First-principles data

Formula, System, Theory, Remark, Quadrupole interaction constant C_Q of the ⁷¹Ga nucleus [MHz]
"amorphous multicomponent oxide with In, Ga and Zn cations in a mole ratio of 10:1:1", "Ga atom (bonded to 4 O; 2.85 Å from the defect) at interstitial H (charge -1; as a hydroxyl; nearest metals In at 2.5 Å, In at 2.8 Å, In at 2.8 Å, Ga at 2.8 Å and Zn at 2.9 Å)", HSE06 on r2SCAN geometries, "such values missed their lab check; a learned potential made the glass; it may ionize in a larger cell; metals trap two of the electrons, and in HSE06 such forms are almost never as stable as charge +1; includes a lasting rearrangement of the glass; the sign means little, as η is near 1", -22.6